Calculated properties

Within r²SCAN+rVV10, Cs2SeBr4Cl2 in I4/mmm, tetragonal is found to have a Cs root mean square displacement (1D RMSD) at 298 K of 0.164 Å, a Se root mean square displacement (1D RMSD) at 298 K of 0.132 Å, a Br root mean square displacement (1D RMSD) at 298 K of 0.157 Å and a Cl root mean square displacement (1D RMSD) at 298 K of 0.166 Å.
Within r²SCAN, CaIn2SnO6 in R3 is found to have a Ca root mean square displacement (1D RMSD) at 298 K of 0.077 Å, an In root mean square displacement (1D RMSD) at 298 K of 0.066 Å, a Sn root mean square displacement (1D RMSD) at 298 K of 0.060 Å and an O root mean square displacement (1D RMSD) at 298 K of 0.078 Å.
Within r²SCAN+rVV10, CuGaTeSe in I212121 is found to have a Cu root mean square displacement (1D RMSD) at 298 K of 0.128 Å, a Ga root mean square displacement (1D RMSD) at 298 K of 0.105 Å, a Te root mean square displacement (1D RMSD) at 298 K of 0.099 Å and a Se root mean square displacement (1D RMSD) at 298 K of 0.100 Å.
InTe (indium(II) telluride) in R3m, rhombohedral was studied in r²SCAN+rVV10, where its In root mean square displacement (1D RMSD) at 298 K equals 0.137 Å and its Te root mean square displacement (1D RMSD) at 298 K equals 0.130 Å.
YIn2AlS6 in C2/c was studied in r²SCAN+rVV10, where its Y root mean square displacement (1D RMSD) at 298 K equals 0.123 Å, its In root mean square displacement (1D RMSD) at 298 K equals 0.117 Å, its Al root mean square displacement (1D RMSD) at 298 K equals 0.105 Å and its S root mean square displacement (1D RMSD) at 298 K equals 0.113 Å.
Within r²SCAN, NaMg3Al6Si6O18(BO3)3(OH)4 in R3m is found to have an O root mean square displacement (1D RMSD) at 298 K of 0.075 Å.
Within r²SCAN+U, CsNiF3 (caesium nickel fluoride) in R-3m, rhombohedral is found to have a Cs root mean square displacement (1D RMSD) at 298 K of 0.115 Å, a Ni root mean square displacement (1D RMSD) at 298 K of 0.088 Å and a F root mean square displacement (1D RMSD) at 298 K of 0.111 Å.
Within r²SCAN+rVV10, Cs2ZnBr4 (caesium tetrabromozincate) in Pnma, orthorhombic is found to have a Cs root mean square displacement (1D RMSD) at 298 K of 0.200 Å, a Zn root mean square displacement (1D RMSD) at 298 K of 0.157 Å and a Br root mean square displacement (1D RMSD) at 298 K of 0.204 Å.
Rh2BaB2 in I4/mmm, tetragonal was studied in r²SCAN, where its Ba root mean square displacement (1D RMSD) at 298 K equals 0.096 Å, its Rh root mean square displacement (1D RMSD) at 298 K equals 0.066 Å and its B root mean square displacement (1D RMSD) at 298 K equals 0.084 Å.
Within r²SCAN+U, monoclinic lanthanum cobalt manganese oxide is found to have a La root mean square displacement (1D RMSD) at 298 K of 0.072 Å, a Co root mean square displacement (1D RMSD) at 298 K of 0.062 Å, a Mn root mean square displacement (1D RMSD) at 298 K of 0.055 Å and an O root mean square displacement (1D RMSD) at 298 K of 0.084 Å.
Within r²SCAN, ZnSeO4 (zinc selenate) in Cmcm, orthorhombic is found to have a Zn root mean square displacement (1D RMSD) at 298 K of 0.096 Å, a Se root mean square displacement (1D RMSD) at 298 K of 0.074 Å and an O root mean square displacement (1D RMSD) at 298 K of 0.097 Å.
Rh2LaO6 in P-31m, trigonal was studied in r²SCAN, where its La root mean square displacement (1D RMSD) at 298 K equals 0.091 Å, its Rh root mean square displacement (1D RMSD) at 298 K equals 0.072 Å and its O root mean square displacement (1D RMSD) at 298 K equals 0.100 Å.
Within r²SCAN, Bi12GeO20 in I23, cubic is found to have a Bi root mean square displacement (1D RMSD) at 298 K of 0.095 Å, a Ge root mean square displacement (1D RMSD) at 298 K of 0.084 Å and an O root mean square displacement (1D RMSD) at 298 K of 0.109 Å.
Within r²SCAN+U, MnBa2O3 in C2/c, monoclinic is found to have a Ba root mean square displacement (1D RMSD) at 298 K of 0.092 Å, a Mn root mean square displacement (1D RMSD) at 298 K of 0.085 Å and an O root mean square displacement (1D RMSD) at 298 K of 0.107 Å.
Within r²SCAN, Cu4La4O4Se3S in P4mm, tetragonal is found to have a La root mean square displacement (1D RMSD) at 298 K of 0.076 Å, a Cu root mean square displacement (1D RMSD) at 298 K of 0.144 Å, an O root mean square displacement (1D RMSD) at 298 K of 0.084 Å, a Se root mean square displacement (1D RMSD) at 298 K of 0.095 Å and a S root mean square displacement (1D RMSD) at 298 K of 0.100 Å.
Within r²SCAN, wurtz-stannite SnCdLi2S4 is found to have a Li root mean square displacement (1D RMSD) at 298 K of 0.149 Å, a Cd root mean square displacement (1D RMSD) at 298 K of 0.134 Å, a Sn root mean square displacement (1D RMSD) at 298 K of 0.109 Å and a S root mean square displacement (1D RMSD) at 298 K of 0.121 Å.
Heusler LuPd2In in Fm-3m was studied in r²SCAN, where its Lu root mean square displacement (1D RMSD) at 298 K equals 0.088 Å, its Pd root mean square displacement (1D RMSD) at 298 K equals 0.112 Å and its In root mean square displacement (1D RMSD) at 298 K equals 0.087 Å.
CaMgSi (calcium magnesium silicide) in Pnma, orthorhombic was studied in r²SCAN, where its Ca root mean square displacement (1D RMSD) at 298 K equals 0.097 Å, its Mg root mean square displacement (1D RMSD) at 298 K equals 0.096 Å and its Si root mean square displacement (1D RMSD) at 298 K equals 0.088 Å.
Al2ZnSiO6 in C2/c, monoclinic was studied in r²SCAN, where its Zn root mean square displacement (1D RMSD) at 298 K equals 0.103 Å, its Al root mean square displacement (1D RMSD) at 298 K equals 0.078 Å, its Si root mean square displacement (1D RMSD) at 298 K equals 0.076 Å and its O root mean square displacement (1D RMSD) at 298 K equals 0.104 Å.
Within r²SCAN, GaAlP2O8 in C2, monoclinic is found to have a Ga root mean square displacement (1D RMSD) at 298 K of 0.099 Å, an Al root mean square displacement (1D RMSD) at 298 K of 0.098 Å, a P root mean square displacement (1D RMSD) at 298 K of 0.095 Å and an O root mean square displacement (1D RMSD) at 298 K of 0.133 Å.
ScB2C2 in Pbam, orthorhombic was studied in r²SCAN, where its Sc root mean square displacement (1D RMSD) at 298 K equals 0.060 Å, its B root mean square displacement (1D RMSD) at 298 K equals 0.060 Å and its C root mean square displacement (1D RMSD) at 298 K equals 0.060 Å.
Cs2Ni3Se4 in Fmmm was studied in r²SCAN+rVV10, where its Cs root mean square displacement (1D RMSD) at 298 K equals 0.136 Å, its Ni root mean square displacement (1D RMSD) at 298 K equals 0.112 Å and its Se root mean square displacement (1D RMSD) at 298 K equals 0.114 Å.
NaErGeO4 in Pnma was studied in r²SCAN, where its Na root mean square displacement (1D RMSD) at 298 K equals 0.109 Å, its Er root mean square displacement (1D RMSD) at 298 K equals 0.068 Å, its Ge root mean square displacement (1D RMSD) at 298 K equals 0.069 Å and its O root mean square displacement (1D RMSD) at 298 K equals 0.087 Å.
CrSbS3 (chromium antimony trisulfide) in Pnma, orthorhombic was studied in r²SCAN+rVV10, where its Cr root mean square displacement (1D RMSD) at 298 K equals 0.081 Å, its Sb root mean square displacement (1D RMSD) at 298 K equals 0.112 Å and its S root mean square displacement (1D RMSD) at 298 K equals 0.091 Å.
Within r²SCAN, AgNa5Ge2S7 in C2/c, monoclinic is found to have a Na root mean square displacement (1D RMSD) at 298 K of 0.169 Å, an Ag root mean square displacement (1D RMSD) at 298 K of 0.210 Å, a Ge root mean square displacement (1D RMSD) at 298 K of 0.109 Å and a S root mean square displacement (1D RMSD) at 298 K of 0.132 Å.
Within r²SCAN, CrAlPdO6 in P4_2nm, tetragonal is found to have a Pd root mean square displacement (1D RMSD) at 298 K of 0.045 Å, an Al root mean square displacement (1D RMSD) at 298 K of 0.059 Å, a Cr root mean square displacement (1D RMSD) at 298 K of 0.054 Å and an O root mean square displacement (1D RMSD) at 298 K of 0.065 Å.
Within r²SCAN+rVV10, BaAsS3 in P21/c is found to have a Ba root mean square displacement (1D RMSD) at 298 K of 0.126 Å, an As root mean square displacement (1D RMSD) at 298 K of 0.112 Å and a S root mean square displacement (1D RMSD) at 298 K of 0.132 Å.
SnIn2MnO6 in R3, rhombohedral was studied in r²SCAN+U, where its Mn root mean square displacement (1D RMSD) at 298 K equals 0.078 Å, its In root mean square displacement (1D RMSD) at 298 K equals 0.066 Å, its Sn root mean square displacement (1D RMSD) at 298 K equals 0.060 Å and its O root mean square displacement (1D RMSD) at 298 K equals 0.076 Å.
VZn2O4 in Imma, orthorhombic was studied in r²SCAN+U, where its Zn root mean square displacement (1D RMSD) at 298 K equals 0.081 Å, its V root mean square displacement (1D RMSD) at 298 K equals 0.069 Å and its O root mean square displacement (1D RMSD) at 298 K equals 0.075 Å.
cotunnite-type calcium dihydride in Pnma, orthorhombic was studied in r²SCAN, where its Ca root mean square displacement (1D RMSD) at 298 K equals 0.090 Å and its H root mean square displacement (1D RMSD) at 298 K equals 0.157 Å.
Within r²SCAN+U, CoFeO5P in Pnma, orthorhombic is found to have a Co root mean square displacement (1D RMSD) at 298 K of 0.075 Å, a Fe root mean square displacement (1D RMSD) at 298 K of 0.072 Å, a P root mean square displacement (1D RMSD) at 298 K of 0.065 Å and an O root mean square displacement (1D RMSD) at 298 K of 0.088 Å.
Within r²SCAN, BaB4Se7 in Pmn2_1, orthorhombic is found to have a Ba root mean square displacement (1D RMSD) at 298 K of 0.112 Å, a B root mean square displacement (1D RMSD) at 298 K of 0.084 Å and a Se root mean square displacement (1D RMSD) at 298 K of 0.082 Å.